Simulation summary

## Ta2WZn2 (I4/mmm)
r2SCAN results
net magnetic moment: 0.00 μB per atom

## (100) Al5As3S3 surface (Pmc2_1)
r2SCAN+rVV10 results
surface energy: 0.76 J/m²

## SrMgZn3Se5 (P2_13)
r2SCAN+rVV10 results
net magnetic moment: 0.00 μB per atom

## Th3SiC (Cmcm)
r2SCAN results
density: 10.11 g/cm³
cohesive energy: 6.50 eV/atom
states at Fermi level: 0.64 per eV per atom